Simulation summary

C dangling bond (backed by three Si) with added NH2 near the interface of SiO2 on the polar faces of 4H-SiC, interface 2 (SiO2 on the carbon face, (000-1), of 4H-SiC), 0.9 Å into the 4H-SiC by HSE06 hybrid DFT (remark: one site in one model) → net spin magnetic moment in charge state 0 0.00 μ_B
amorphous gallium-zinc oxide (1:2 Ga:Zn), Zn atom (bonded to 3 O and 1 H; to 4 O without the defect; 1.69 Å from the defect) at an O vacancy holding one H (charge -1; as H on metal; the missing O was bonded to 4 Zn; nearest metals Zn at 1.6 Å, Zn at 1.8 Å, Zn at 1.9 Å, Zn at 2.1 Å and Zn at 2.9 Å) by r2SCAN meta-GGA (remark: such values missed their lab check; a learned potential made the glass; it may ionize in a larger cell; metals trap two of the electrons, and in HSE06 such forms are almost never as stable as charge +1) → C_Q (e²qQ/h) of ⁶⁷Zn 19.7 MHz, η (EFG) 0.54
homonuclear pair of neutral krypton atoms in isolation, head-on impact, CM-frame energies, lowest electronic state obtained by scalar-relativistic Hartree-Fock (remark: the same calculation in r2SCAN missed its lab check on noble gases' repulsion below 80 eV) → turning-point distance for a collision energy of 1000 eV 0.625 Å, turning-point distance for a collision energy of 3000 eV 0.4394 Å
gas-phase reaction VOF3 → VOF2 + F by a collision-limit estimate on r²SCAN-D4//PBE0-D3(BJ) (remark: not checked against measurements) → maximum possible log10 k∞ at 200 °C, k∞ in s⁻¹ -39.4, maximum possible log10 k∞ at 300 °C, k∞ in s⁻¹ -29.5, maximum possible log10 k∞ at 400 °C, k∞ in s⁻¹ -22.5
amorphous multicomponent oxide with In, Ga and Zn cations in a mole ratio of 3:1:2, Zn atom (bonded to 4 O; 2.95 Å from the defect) at an O vacancy holding two H (charge 0; as two H on metals; the missing O was bonded to 2 In and 1 Ga; nearest metals In at 1.8 Å, Ga at 2.1 Å, In at 2.4 Å, Ga at 3.1 Å and Zn at 3.4 Å) by r2SCAN meta-GGA (remark: not checked against measurements; a learned potential made the glass; includes a lasting rearrangement of the glass; with the core hole its sign may differ) → initial-state zinc 1s core-electron binding energy minus its mean value in the film without defects 0.44 eV, Zn 1s BE shift (initial state only, same atom, defective minus pristine) 0.34 eV
B3-type ZnO with Mg at 41.7% cation-site occupancy, 0 GPa, Zn28Mg20O48 quasirandom supercell, single configuration by r²SCAN+rVV10 → mean qB(Zn) 1.26 e, mean qB(Mg) 1.73 e, mean qB(O) -1.46 e
2H-WSe2 (P63/mmc) with N on 6.25% of the Se sites (2.0×10²¹ cm⁻³), bulk layered crystal, periodic array of neutral dopants, at the undoped r2SCAN+rVV10 lattice, site symmetry 3m by r²SCAN+rVV10 (remark: not checked against measurements) → average bond length around N 2.001 Å, off-centre displacement of nitrogen 0.67 Å, mean nearest-neighbour distance at the substitution site in the pristine host 2.533 Å
second transition state in the aqueous oxidation of the Si-Si bond of Si(OH)-Si across the dimer of a nine-atom cage cut from Si(100) and capped with H (a cluster model of silicon) by peracetic acid, 3 further explicit waters, etchant at 1 mol/L, multistep oxidation; at this point: Si-O forms, Si-Si breaks and O-O breaks by ωB97M-V/SMD//B3LYP-D4 → Wiberg bond index of the Si–Si bond to the leaving group 0.76, intrinsic atomic orbital partial charge on the central silicon atom 0.78 e, IAO atomic charge on the departing Si atom -0.01 e
HfSb2 (space group P4/nmm), r²SCAN geometry by HSE06 hybrid DFT → ρ₀λ product along a (constant mean free path approximation) 14.4 ×10⁻¹⁶ Ω m², ρ₀λ product along c (constant mean free path approximation) 56.6 ×10⁻¹⁶ Ω m², ρ·λ (constant-MFP model, with ρ taken as 3/Tr σ) 19.2 ×10⁻¹⁶ Ω m²
Os (space group P63/mmc), freestanding NW (wire axis ∥ [2-1-10], D = 0.44 nm), 3 atoms per period by PBEsol on rescaled r²SCAN geometries → DOS at EF 0.695 states/(eV atom)
excess Sb atom dissolved in porous OSG (SiCOH) at two methyl groups per three Si, EF = Eg/2 above the VBM by r²SCAN+rVV10 on r²SCAN geometries (remark: not checked against measurements; the glass is a bond-switching model) → q of the most stable charge state 0.00 e
gas-phase reaction ZrCl3(Me-amd) → ZrCl3 + Me-amd, Me-amd: N,N'-dimethylacetamidinato by a collision-limit estimate on CCSD(T)//PBE0-D3(BJ) (remark: not checked against measurements; the program warned about an electronic state) → maximum possible log10 k∞ at 200 °C, k∞ in s⁻¹ -34.6, maximum possible log10 k∞ at 300 °C, k∞ in s⁻¹ -25.3, maximum possible log10 k∞ at 400 °C, k∞ in s⁻¹ -18.7